Calculated properties

When Pd5CuAu6 in Cmmm is calculated with r2SCAN, the average Bader volume per Pd atom is 15.0 Å³, the average Bader volume per Cu atom is 11.1 Å³ and the average Bader volume per Au atom is 17.7 Å³.
When BiCr2SbO8 in Cmmm is calculated with HSE06, the magnitude of the largest Cr magnetic moment within atomic spheres is 2.46 μ_B.
We ran r2SCAN on ordered SrGa2.5Al1.5 in Ibam and found that its enthalpy of formation is -0.42 eV per atom.
When La2Cu3ZnAl4 in P-4m2 is calculated with r2SCAN, the lanthanum 5d density of states at the Fermi energy per eV per lanthanum atom is 1.09, the lanthanum 4f density of states at the Fermi energy per eV per lanthanum atom is 0.074, the copper 3d density of states at the Fermi energy per eV per copper atom is 0.12, the zinc 3d density of states at the Fermi energy per eV per zinc atom is 0.015 and the aluminum 3p density of states at the Fermi energy per eV per aluminum atom is 0.48.
We ran r2SCAN on YCoNiGe2 in I-4m2 and found that its L* value is 69, its a* (CIELAB colour) is 7, its CIE 1976 b* coordinate is 0.00 and its C* value in CIELAB color space is 7.
We ran r2SCAN on Ba2RhPd3Ge4 in P-4m2 and found that its Im ε_inter at ħω = 0.5 eV is 44, its Im ε_inter at ħω = 0.75 eV is 35, its Im ε_inter at ħω = 1 eV is 42, its Im ε_inter at ħω = 1.25 eV is 24, its Im ε_inter at ħω = 1.5 eV is 20 and its Im ε_inter at ħω = 2 eV is 11.
When V9Ir in C2/m is calculated with r2SCAN, the vanadium 3d density of states at the Fermi energy per eV per vanadium atom is 1.10 and the iridium 5d density of states at the Fermi energy per eV per iridium atom is 0.21.
When CsZnPdF5 in Imma is calculated with r2SCAN, the electron m* (∥ c) is 1.2 m₀, the b-axis electron effective mass is 1.8 m₀ and the electron effective mass along a is 17 m₀.